We ran GGA-PBEsol on Hf$_8$Sn(100) (I4/mmm) (9.5 Å thick) (remark: doubtful) and found that its N(E) within ~0.2 eV of E$_F$ is 1.171 states/eV per atom. When Ca$_5$Ag$_4$Zn(110) (P4/mmm) (7.8 Å thick) is calculated with HSE (remark: doubtful), the N(E) within ~0.2 eV of E$_F$ is 0.620 states/eV per atom. We ran DFT-LDA on the (001) surface of NpN (Fm-3m) (9.6 Å film) and found that its N(E) within ~0.2 eV of E$_F$ is 2.644 states/eV per atom and its spin polarization near the Fermi level is 81.55 %. We ran r²SCAN on LaPtAlSi2 (I4mm) and found that its N(E) within ~0.2 eV of E$_F$ is 0.329 states/eV per atom.